Formula & Symmetry & System & Functional & Remark & Result \\
\hline
LiAgIn2Te4 & I-4 & on the lattice of LiAgGa2Te4 & PBE0 & - & computed band gap 2.52 eV \\
triclinic MgZn$_2$In$_2$Se$_6$ & P1, #1 & (100) biaxial strain, ε = +2% & optB86b-vdW & - & computed smallest direct gap 0.927 eV \\
rhombohedral Cd$_2$InAl$_3$O$_8$ & R$\bar{3}$m, #166 & same cell size and shape as Zn$_2$InAl$_3$O$_8$ & HSE06 & - & computed band gap 4.11 eV \\
trigonal CdHgZn$_2$Se$_4$ & P3m1, #156 & +2.25% [11$\bar{2}$0]/[1$\bar{1}$00] shear strain & PET-OMAD-S (machine-learned potential) & without LO-TO splitting & highest zone-center phonon 223 cm-1 \\
monoclinic Ti$_2$H & C2/m, #12 & - & HSE06 & - & computed band gap 0.00 eV \\
BeAg2GeSe4 & I-4 & - & r2SCAN+rVV10 & - & hole mass (harmonic mean over directions) 0.341 m_e \\
Cu2CdI4 & P-42m & - & PET-OMat-S (machine-learned potential) & - & volume 34.3 Å³/atom \\
InGa2AlP4 & P-42m & on the lattice of InGa2AlAs4 & r2SCAN & - & computed smallest direct gap 1.287 eV \\
cubic Pt$_3$Al & - & (110) biaxial strain, ε = +0.8% & r2SCAN & - & lowest optical phonon at the zone centre (negative if imaginary) 91.96 cm⁻¹ \\
Ti2VSi3 & Amm2 & +1.6% biaxial strain in the (100) plane & r2SCAN & - & lowest optical phonon at the zone centre (negative if imaginary) 153.1 cm⁻¹ \\
tetragonal Mg$_4$HgO$_5$ & I4/m, #87 & - & HSE06 & - & lowest optical phonon at the zone centre (negative if imaginary) 99.13 cm⁻¹ \\
cubic TaNbW$_2$ & Fm$\bar{3}$m, #225 & - & HISS & - & volume 16.6 Å³/atom \\
tetragonal CaFeMnP$_2$ & I$\bar{4}$m2, #119 & - & PBEsol & without LO-TO splitting & highest zone-center phonon 436 cm-1 \\
L12 MnNi$_3$ & Pm$\bar{3}$m, #221 & uniaxial [110] strain of -1% & r2SCAN & - & density 8.631 g/cm³; mean distance to the nearest neighbour 2.484 Å; shortest distance from Mn to its first shell of neighbours 2.484 Å; longest distance from Mn to its first shell of neighbours 2.510 Å; mean transverse strain 0.260 % \\
tetragonal Sc$_3$Co$_2$Ga & P4/mmm, #123 & uniaxial [001] strain of -3.6% & r2SCAN & - & computed band gap 0.00 eV \\
Mg2STe & I-42d & - & r2SCAN & - & density 3.135 g/cm³; mean distance to the nearest neighbour 2.549 Å; lattice constant a 6.066 Å; lattice constant c 11.99 Å; shortest distance from Mg to another atom 2.473 Å \\